DFT results

| Formula | Space group | System | Functional | Result | expt. |
|---|---|---|---|---|---|
| Ge2 P2 S6(0001) slab | R-3, rhombohedral | - | r2SCAN+rVV10 | electron affinity (semilocal DFT) 4.27 eV; semi-local DFT ionization potential (IP) 5.80 eV | - |
| PtGaSn | P4/nmm | - | r2SCAN+rVV10 | surface energy γ of the lowest-energy face in its most stable termination 0.77 J/m^2; WF of the most easily formed facet in its most stable termination 4.35 eV | - |
| Cs1 La3 O5 | Pnma, orthorhombic | - | r²SCAN | ΔH_f -3.2 eV per atom | - |
| Ca2Nd2FeNb3O14 | P2/c | - | r²SCAN | density ρ 5.43 g cm⁻³; energy relative to competing phases 29 meV per atom | - |
| In4 N1 Sb3 | P-43m, cubic | - | r²SCAN | volume per atom 29 A^3/atom | - |
| ordered inverse spinel zinc orthotitanate | - | - | HSE06 | calculated electronic band gap 4.2 eV | Zn2TiO4 (cubic inverse spinel, Fd-3m): optical gap = 3.44 eV (direct Tauc plot, phase assigned within multiphase powder, diffuse reflectance Tauc plot) |
| SbTe2F6 | P-1 | - | r2SCAN+rVV10 | modulus of rigidity (G) 6 GPa; Young's modulus 16 GPa | - |
| Ag1 C2 La1 O6 | Pmc2_1, orthorhombic | - | HSE06 | volume per atom 14 A^3/atom | - |
| Bi2 O5 Zr1 | Pnma, orthorhombic | Ni interstitial defect | r2SCAN, against HSE06's band edges | donor ionization energy 0.94 eV; depth of the deepest CTL from the closest band edge 0.94 eV | - |
| Mn8 Si1(133) slab | Fmm2, orthorhombic | slab: large | r²SCAN | E_ad of O using r²SCAN -1.47 eV | - |
| Be1 Ir1 Sr1 | P4/nmm, tetragonal | - | r2SCAN+rVV10 | equilibrium crystal shape (ECS) elongation 1; equilibrium morphology flatness 3.53; largest {hkl} Wulff area fraction 54 %; average surface energy of the equilibrium crystal shape 0.735 J/m^2; formation energy E_f of 5 nm NPs -0.233 eV per atom; particle sphericity from the Wulff construction 0.73 | - |
| N2 Ti3 Zn1 | P6_3/mmc, hexagonal | isolated S solute atom | PBEsol | solution energy of S on the N site -0.45 eV; solution energy of S on the N site at saturation 2.14 eV; misfit volume of substitutional sulfur on the nitrogen sublattice 9.0 Å³ | - |